We ran DFT-PBEsol on a $\mathrm{Ga_{B}}$ center in Sc$_2$Ni$_6$B (space group Fm$\bar{3}$m, cubic) (1 in 4) and found that its substitution energy is 1.59 eV.
When a $\mathrm{Ti_{Cu}}$ center in CuCNS (space group P6$_3$mc, hexagonal) (1 in 8) is calculated with hybrid DFT (HSE06) (remark: doubtful: it includes the strain energy of another functional's geometry), the substitution energy is 0.53 eV.
When a $\mathrm{Si_{Al}}$ center (next to 8 Al and 4 Rh) in Rh$_2$Al$_5$ (space group P6$_3$/mmc, hexagonal) (1 in 20) is calculated with SevenNet-0 (machine-learned potential), the substitution energy is 0.33 eV.
We ran r²SCAN+D3(BJ) on a $\mathrm{N_{P}}$ center in Y$_2$VPO$_8$ (space group I$\bar{4}$m2, tetragonal) (1 in 4) and found that its substitution energy is 10.67 eV.
When a $\mathrm{Sb_{Ge}}$ center (site 2 of 3) in Ti$_3$Nb$_3$Ge$_4$ (space group C2, monoclinic) (1 in 12) is calculated with vdW-DF3-opt1 (remark: doubtful: it includes the strain energy of another functional's geometry), the substitution energy is 1.38 eV.
We ran DFT (r2SCAN) on a $\mathrm{Mo_{Cu}}$ center in spinel GeCu$_2$O$_4$ (space group I4$_1$/amd, tetragonal) (1 in 8) (remark: doubtful) and found that its substitution energy is -1.12 eV.
When a $\mathrm{Zn_{In}}$ center in Ba$_2$In$_2$O$_5$ (space group C2/c, monoclinic) (1 in 8) is calculated with WC (remark: doubtful: it includes the strain energy of another functional's geometry), the substitution energy is 1.55 eV.
When a $\mathrm{Ir_{Cd}}$ center in zinc-blende CdS (1 in 16) is calculated with BLYP (remark: doubtful: it includes the strain energy of another functional's geometry), the substitution energy is 3.14 eV.
When a $\mathrm{Si_{Al}}$ center (site 1 of 4) in Ga$_2$Al$_2$NP$_3$ (space group Pm, monoclinic) (1 in 8) is calculated with DFT-PBEsol, the substitution energy is 0.69 eV.
When a $\mathrm{Pb_{Pt}}$ center in Pt$_2$Al$_3$ (space group P$\bar{3}$m1, trigonal) (1 in 18) is calculated with hybrid DFT (HSE06) (remark: doubtful), the substitution energy is 4.67 eV.
When a $\mathrm{Ba_{La}}$ center in La$_2$Au$_3$GaAl$_4$ (space group C222, orthorhombic) (1 in 6) is calculated with DFT-PBEsol, the substitution energy is 1.07 eV.
We ran DFT-PBEsol on In substituting for Ru in RuN2 (space group Pnnm) (1 in 8) and found that its substitution energy is 1.10 eV.
We ran MACE-MPA-0 (machine-learned potential) on a $\mathrm{Hf_{W}}$ center in WMn$_4$Ru (space group F$\bar{4}$3m, cubic) (1 in 4) and found that its substitution energy is -0.40 eV.
We ran hybrid DFT (HSE06) on a $\mathrm{Si_{Al}}$ center in BaZn$_3$Al$_4$ (space group P4/mmm, tetragonal) (1 in 16) (remark: doubtful) and found that its substitution energy is 0.35 eV.
When a $\mathrm{Zn_{Pt}}$ center in La$_2$ScPt$_2$ (space group P4/mbm, tetragonal) (1 in 12) is calculated with DFT (r2SCAN), the substitution energy is 2.11 eV.
When a $\mathrm{Ni_{Ru}}$ center in RuPd$_7$ (space group Fm$\bar{3}$m, cubic) (1 in 4) is calculated with DFT-PBEsol (remark: doubtful), the substitution energy is -0.63 eV.